formula & space group & case & functional & remark & net spin magnetic moment per cell [Bohr magnetons] & maximum atom-resolved spin moment [Bohr magnetons] \\
\hline
CdZn5S2Se4 & P1 & substitutional arsenic on the selenium site (As_Se) (site 2 of 4), 1 out of 8 & PBEsol & doubtful: the moment doesn't fit the electron count, so bands are partly filled on this k-mesh & 0.513 & 0.113 \\